Computed values

formula; symmetry; system; method; result
C₁₂H₁₂Ag₂N₈Zn; P4̄2₁c, No. 114; -; r²SCAN+rVV10; "rms displacement at 298 K (Ag, c) 0.135 Å; rms displacement at 298 K (Ag, perpendicular to c) 0.147 Å; rms displacement at 298 K (Zn, c) 0.133 Å; rms displacement at 298 K (Zn, perpendicular to c) 0.114 Å; rms displacement at 298 K (C, c) 0.148 Å; rms displacement at 298 K (C, perpendicular to c) 0.145 Å"
ZnCaSi; P6₃/mmc, No. 194; -; HSE06 + spin-orbit coupling; "undoped Seebeck coefficient (300 K) -22 μV/K; undoped Seebeck coefficient (600 K) -21 μV/K; undoped Seebeck coefficient (900 K) -19 μV/K"
Ga₇BN₈; Cm, No. 8; Ga 2p core level, reference: gallium, in space group 64; r2SCAN; "binding energy from the valence band top 1115.68 eV; binding energy shift -0.72 eV; initial state part of the shift -2.17 eV; screening part of the shift 1.45 eV"
zinc-blende InP; F-43m; -; r2SCAN; "band edge's slope at 300 K (valence edge at a fixed lattice) 0.15 meV/K; band edge's zero point shift (valence edge at a fixed lattice) 26 meV; band edge's shift at 300 K (valence edge at a fixed lattice) 57 meV"